According to LDA (SIESTA, unrelaxed, minimal basis), a Σ17(410) grain boundary in Cu with C for its tight atom has a specific resistance of 0.3742 fΩ m².
At the BEEF-vdW (Quantum ESPRESSO) level, O2 on +8%-strained Co(0001) at an oxygen coverage of 1/2 ML shows a O2 dissociation barrier of 0.043 eV, a O2 dissociative adsorption energy of -2.69 eV and a work function before O2 arrives of 6.02 eV.
According to PET-MAD (a learned potential, unrelaxed), P replacing Si in atomic layer 3 of the interface between amorphous Ti0.50(Si,Ge)0.50 and Si0.5Ge0.5 (site 1, coordinated to 1 Ge and 3 Si, wide sample 10) has a segregation energy from the bulk of -0.285 eV.
At the ωB97M-V (Psi4, def2-TZVPD) level, the insertion of SiHCl into ClH2Si-NH2 shows a binding energy of the complex of 83.16 kJ/mol, an insertion barrier of -22.15 kJ/mol and a reaction energy of -170.22 kJ/mol.
According to a tunnelling model on HSE06 with spin–orbit coupling, substitutional As on Si site 1 (3 Ge and 1 Si neighbors) in layer 3 of the a-Ti0.50(Si,Ge)0.50/Si0.5Ge0.5 interface (sample 7) has a log10 of the contact resistivity in Ω cm² of -9.45.
At the HSE06 (VASP, unrelaxed) level, interstitial Al in the amorphous film of an a-Mo0.33Si0.67/Si contact (site 2, 1 Mo and 5 Si neighbors, sample 3) shows a segregation energy from the bulk of -0.253 eV and a shift of the electron barrier of -0.426 eV.
At the HSE level, a diffusion jump of germanium along Si(IV)–O–Si(IV) in the model E amorphous SiO2 network (linkage 31, θ(Si–O–Si) = 133°) shows a formation energy relative to the atom in crystalline Si of 3.83 eV and a migration barrier of 0.516 eV.
At the r2SCAN (VASP, four layers) level, oxygen on Pt(111) at +3% strain shows a O adsorption energy at 1/4 ML of -1.49 eV, a change in work function at 1/4 ML of 0.14 eV and a upright O vibration at 1/4 ML of 419 cm⁻¹.
According to PET-MAD (a learned potential), the B-doped Ru (11-21) GB (interstitial positions 1, 2 and 3 occupied) has a segregation energy per defect of -1.09 eV and an excess volume of 1.02 Å.
At the PET-MAD (a learned potential) level, O hopping along Si⁰-Si¹⁺-BH(for O) at a Si(111)/SiO2 interface, model E (entry 21: Si-Si 2.38 Å, Si-O-Si 127°) at -1.5% strain with charge +1 shows an energy change in the hop of -0.750 eV and a migration barrier of 0.748 eV.
At the PET-MAD (a learned potential) level, a Σ11(332) grain boundary in Ir with O in hole 1 shows a segregation energy per defect of -1.99 eV, a boundary energy of 0.33 J/m² and an excess volume of 0.479 Å.
According to PET-MAD (a learned potential), O/Be(0001) at -1% strain has a O adsorption energy at 1/4 ML of -4.44 eV, a O adsorption energy from 1/4 to 1/2 ML of -4.34 eV, a O adsorption energy from 1/2 to 1 ML of -2.52 eV and a upright O vibration at 1/4 ML of 494 cm⁻¹.
According to PET-MAD (a learned potential, unrelaxed), S for Ge in the film (site 3, with 4 Ti and 3 Si as neighbours) at a contact of amorphous Ti0.50(Si,Ge)0.50 on Si0.5Ge0.5, wide sample 3 has a segregation energy from the bulk of -1.33 eV.
According to kinetic Monte Carlo on PET-MAD (a learned potential), O/Rh(111) (1.5 L O2 at 200 K) has an oxygen coverage of 0.43 ML.
According to r2SCAN (VASP, relaxed), Ga for Ge in plane 2 (site 5, with 3 Ge and 1 Si as neighbours) at a contact of amorphous Ti0.50(Si,Ge)0.50 on Si0.5Ge0.5, wide sample 9 has a segregation energy from the bulk of -0.423 eV, a shift of the electron barrier of 0.107 eV and a volume added by the dopant of -1.35 Å³.
According to r2SCAN (VASP, relaxed), the B_Si defect at film site 8 of Si/a-Ti0.50Si0.50 interface sample 1 (coordination environment: 7 Ti, 1 Si) has a segregation energy from the bulk of -0.573 eV, a shift of the electron barrier of 0.0557 eV and a volume added by the dopant of -6.39 Å³.